Computed values

Crystal & Space group & Theory & Remark & Energy of mixing ΔE_mix (reference states: AgRa2ReO6 and AgRa2ReS6, both in space group Fm-3m) [meV per atom] \\
\hline
AgRa2ReS4O2 & I4/mmm & GGA-PBEsol & doubtful: the cell and its end members may not have kept one structure & -7.903 \\